Calculated properties

DFT (r2SCAN) gives cubic AuCaYZn (space group F-43m) an interband imaginary permittivity ε″ at 0.5 eV of 103, an interband imaginary permittivity ε″ at 0.75 eV of 31, an interband imaginary permittivity ε″ at 1 eV of 11, an interband imaginary permittivity ε″ at 1.25 eV of 7.1, an interband imaginary permittivity ε″ at 1.5 eV of 6.6 and an interband imaginary permittivity ε″ at 2 eV of 6.9. DFT (r2SCAN) gives CaMg3Zn8 (space group R3m) an interband imaginary permittivity ε″ at 3 eV of 8.8 and an interband imaginary permittivity ε″ at 5 eV of 2.5. DFT (r2SCAN) predicts that LaPtSn (space group P-62m) has an interband imaginary permittivity ε″ at 0.5 eV of 24, an interband imaginary permittivity ε″ at 0.75 eV of 23, an interband imaginary permittivity ε″ at 1 eV of 21, an interband imaginary permittivity ε″ at 1.25 eV of 27, an interband imaginary permittivity ε″ at 1.5 eV of 29 and an interband imaginary permittivity ε″ at 2 eV of 23. DFT (r2SCAN) predicts that Hf2TiRh5 (space group Pbam) has an interband imaginary permittivity ε″ at 0.5 eV of 52, an interband imaginary permittivity ε″ at 0.75 eV of 60, an interband imaginary permittivity ε″ at 1 eV of 39, an interband imaginary permittivity ε″ at 1.25 eV of 32, an interband imaginary permittivity ε″ at 1.5 eV of 27 and an interband imaginary permittivity ε″ at 2 eV of 23. DFT (r2SCAN) predicts that rhombohedral CuRu2Y4Zn (space group R-3m) has an interband imaginary permittivity ε″ at 0.5 eV of 44, an interband imaginary permittivity ε″ at 0.75 eV of 34, an interband imaginary permittivity ε″ at 1 eV of 27, an interband imaginary permittivity ε″ at 1.25 eV of 21, an interband imaginary permittivity ε″ at 1.5 eV of 16 and an interband imaginary permittivity ε″ at 2 eV of 14. DFT (r2SCAN) predicts that YV2B6 (space group P6/mmm) has an interband imaginary permittivity ε″ at 0.5 eV of 26, an interband imaginary permittivity ε″ at 0.75 eV of 25, an interband imaginary permittivity ε″ at 1 eV of 19, an interband imaginary permittivity ε″ at 1.25 eV of 24, an interband imaginary permittivity ε″ at 1.5 eV of 22 and an interband imaginary permittivity ε″ at 2 eV of 20. DFT (r2SCAN) gives Y2PdAl (space group P4/mmm) an interband imaginary permittivity ε″ at 0.5 eV of 58, an interband imaginary permittivity ε″ at 0.75 eV of 20, an interband imaginary permittivity ε″ at 1 eV of 18, an interband imaginary permittivity ε″ at 1.25 eV of 16, an interband imaginary permittivity ε″ at 1.5 eV of 14 and an interband imaginary permittivity ε″ at 2 eV of 14. DFT (r2SCAN) gives orthorhombic Ce (space group Cmcm) an interband imaginary permittivity ε″ at 3 eV of 22 and an interband imaginary permittivity ε″ at 5 eV of 7.3. DFT (r2SCAN) predicts that cubic Rh4Sn4Sr3 (space group I-43m) has an interband imaginary permittivity ε″ at 0.5 eV of 81, an interband imaginary permittivity ε″ at 0.75 eV of 39, an interband imaginary permittivity ε″ at 1 eV of 33, an interband imaginary permittivity ε″ at 1.25 eV of 19, an interband imaginary permittivity ε″ at 1.5 eV of 14 and an interband imaginary permittivity ε″ at 2 eV of 12. DFT (r2SCAN) predicts that monoclinic AlCoLa (space group P2_1/c) has an interband imaginary permittivity ε″ at 0.5 eV of 55, an interband imaginary permittivity ε″ at 0.75 eV of 36, an interband imaginary permittivity ε″ at 1 eV of 24, an interband imaginary permittivity ε″ at 1.25 eV of 21, an interband imaginary permittivity ε″ at 1.5 eV of 22 and an interband imaginary permittivity ε″ at 2 eV of 19. DFT (r2SCAN) gives tetragonal AgAuSi2Yb (space group I-4m2) an interband imaginary permittivity ε″ at 3 eV of 12 and an interband imaginary permittivity ε″ at 5 eV of 8.0. DFT (r2SCAN) predicts that orthorhombic Ni2PdY6 (space group Immm) has an interband imaginary permittivity ε″ at 0.5 eV of 68, an interband imaginary permittivity ε″ at 0.75 eV of 43, an interband imaginary permittivity ε″ at 1 eV of 32, an interband imaginary permittivity ε″ at 1.25 eV of 29, an interband imaginary permittivity ε″ at 1.5 eV of 27 and an interband imaginary permittivity ε″ at 2 eV of 21.